Computed values

formula & case & functional & remark & forward barrier [eV] \\
\hline
Ge DB with Ge_2O backbonding near the Al2O3/Ge(001) interface & 0.3 Å into the Ge from interface 2, the lower (001) face of Ge against Al2O3, total charge +1, reaction: Ge-H + H on an anion → bare Ge + H2 & HSE & one path at one site in one model; not checked against measurements & 1.41 \\